We ran PBEsol on the (103) surface of Ir2GaAl in P4/mmm and found that its vacuum work function is 4.84 eV.